a-InGaZnO4 (cooling rate 3 K/ps), O atom (bonded to 1 In and 2 Ga; to 1 In, 2 Ga and 1 Zn without the defect; 3.01 Å from the defect) at an O vacancy (charge 0; the missing O was bonded to 1 In, 1 Ga and 2 Zn; nearest metals In at 1.5 Å, Ga at 1.8 Å, Zn at 2.2 Å, Zn at 2.7 Å and Ga at 3.5 Å); r²SCAN (remark: not checked against measurements; a learned potential made the glass; includes a lasting rearrangement of the glass; with the core hole its sign may differ); O 1s binding energy shift without final-state effects, relative to the O average in the defect-free film: 0.29 eV; change in the atom's initial-state O 1s binding energy on introducing the defect: -0.07 eV